formula; space group; case; method; remark; result
Sn₂NiCo; P3̄m1, #164; -; DFT (r2SCAN); -; ΔH_f -0.03 eV/atom
PbSnTe₂; R3̄m, #166; -; PET-OMat-S (machine-learned potential); -; ΔH_f -0.35 eV/atom
Sr₂Si₃Ge; Pmm2, #25; -; PET-OMat-S (machine-learned potential); -; lowest zone-centre optic mode frequency (negative when imaginary) 38.63 cm-1
Mo₂Ti₃Si₂C₇; R3m, #160; -; HSE12; -; average volume per atom 12.0 Å³/atom
Sn₂Ge₄SiC; Fmm2, #42; uniaxial strain ε = +0.8% along [001]; DFT (r2SCAN); -; lowest zone-centre optic mode frequency (negative when imaginary) 83.29 cm-1
PbAg₂Se₂O₈; R3̄m, #166; -; WC; -; average electron effective mass 0.48 m0
Zn₃Cd₂MgO₆; P3m1, #156; -; DFT (PBEsol); without LO-TO splitting; ω_max(Γ) 582 cm-1
TaK₂RbSe₄; I4̄2m, #121; -; N12; -; average electron effective mass 1.04 m0